First-principles data

In5N3As2 (space group R-3m), (11-20) surface, 5.2 Å film by HSE12s -> calculated smallest valence-to-conduction band gap at the same k-point 0.237 eV
Y2Se3 (space group C2/c), (010) surface, 18.0 Å film by DFT-PBEsol -> calculated smallest valence-to-conduction band gap at the same k-point 1.387 eV
Li2SrSe2 (space group No. 164), (11-20) slab, 8.6 Å thick film by DFT-HSE06 -> calculated smallest valence-to-conduction band gap at the same k-point 3.537 eV
ordered Ga0.4Al0.6P0.8As0.2 (space group No. 44), (010) slab, 7.8 Å thick film by DFT-HSE06 -> calculated smallest valence-to-conduction band gap at the same k-point 2.499 eV